According to HSE, a neutral Al antisite on the Cu site (site 1 of 5) in Ca2Cu7Al3 (P2/m, monoclinic) (24-atom supercell, elemental reference states) (remark: doubtful: it includes the strain energy of another functional's geometry) has a defect formation enthalpy ΔHf of -0.4 eV.
According to BEEF-vdW, P replacing Te in HfZrCTe (P63mc, hexagonal) (on 1 of 8 sublattice sites) has a DOS within ~0.4 eV of EF of 0.235 states/eV per atom.
According to PBEsol+DMFT, a neutral S vacancy (next to 3 W) in NbW3S4Se4 (P-6m2, hexagonal) (36 atoms/cell) has a largest local d moment surviving at long times in the paramagnet of 0.224 Bohr magnetons and a largest instantaneous d-shell moment m_inst of 1.691 Bohr magnetons.
At the r²SCAN+D3(BJ)-ATM level, Pd replacing Sn in alpha-PbO2-type SnO2 (on 1 of 8 sublattice sites) shows a substitution energy of 4.7 eV.